Calculated properties

## oxygen vacancy near the a-Y2O3/a-SiO2 interface, depth 4.3 Å in a-Y2O3 from interface 1, site with 3 Y bonds, Fermi level at the a-Y2O3 valence-band maximum, referenced to O2 molecules
HISS results
remark: one site in one model; not checked against measurements
ΔE_f, charge state +1: 1.78 eV
ΔE_f, charge state 0: 6.68 eV

## W vacancy near the interface of amorphous HfO2 on monolayer WSe2, 3.2 Å into the monolayer WSe2 from interface 1, at a site bonded to 6 Se, Fermi level at the VBM of monolayer WSe2, against bcc W
HISS results
remark: one site in one model; the carrier is trapped on other atoms nearby; not converged with the cell's size; a broken-symmetry spin state; a hybrid's energy for a metal is a doubtful reference; not checked against measurements
ΔE_f, charge state -4: 9.02 eV

## HfH(cyclo[CCHCHCHCH])Cp(NH) adsorbed on Hf/N-terminated HfN(100)
r2SCAN+rVV10//rev-vdW-DF2 results
remark: the same calculation in rev-vdW-DF2 missed its lab check
energy of formation from Hf(s), CH4(g), NH3(g) and H2(g): 6.56 eV

## Rh(CH2CHCHCH2)Cp adsorbed on Rh(100)
optB88-vdW//rev-vdW-DF2 results
remark: the same calculation in rev-vdW-DF2 missed its lab check; an adsorbate's ring lies on the surface, and has nearly left its metal
formation energy (against Rh(CH2CHCHCH2)Cp(g)): -3.82 eV
formation energy (reference species: Rh(s), CH4(g), H2(g)): 7.08 eV